According to PET-OMat-S (machine-learned potential), Ti8NiCd3 (P4/mmm, #123) has a formation enthalpy of -0.14 eV per atom.